Simulation summary

monoclinic FHoMoO4 (P21/c) by r²SCAN → static dielectric constant 10
monoclinic BrCuH6N2 (C2/c) by r2SCAN and r2SCAN+rVV10 → static dielectric constant 6
monoclinic B2Ba2MnO6 (C2/m) by r2SCAN+U and HSE06 → static dielectric constant 12
cubic As7Ga8P (F-43m) by r²SCAN → static dielectric constant 13
rhombohedral Br6MnRb4 (R-3c) by r2SCAN+U+rVV10 and HSE06 → static dielectric constant 6
Ag5PS4Cl2 (Amm2) by r²SCAN → static dielectric constant 13
V2Te2O9 (Fdd2) by r²SCAN → static dielectric constant 20
tetragonal Ba2NbO6Tb (I4/m) by r²SCAN → static dielectric constant 44; vs experiment: Ba(Tb0.5Nb0.5)O3 (alloy): static permittivity = 39 (ceramic, microwave frequency)